Simulation summary

crystal, symmetry, case, theory, remark, ²⁹Si A-tensor principal component of least magnitude [MHz], intermediate-magnitude principal value of the ²⁹Si hyperfine tensor [MHz], ²⁹Si principal hyperfine coupling constant of largest magnitude [MHz]
diamond cubic Si, Fd-3m, "Zn on Si's site next to interstitial Co, charge 0, spin 1/2, about Cs symmetry, nucleus: Si with 3 Si at 2.33 to 2.35 Å, 1 Co at 2.59 Å and 1 Zn at 2.60 Å, 2.59 Å from the atom with the most spin", HSE06 hybrid DFT, the ground state is unsure; may be spin-contaminated; the isotropic part lacks core polarization, 33.5, 35.1, 129
β-Si3N4, P63/m, "Os on Si's site, charge +1, spin 1/2, about Cs symmetry, nucleus: Si with 4 N at 1.73 Å, 5.36 Å from the atom with the most spin, mean of 2 alike", HSE06 hybrid DFT, the isotropic part lacks core polarization, -2.13, -2.15, -3.19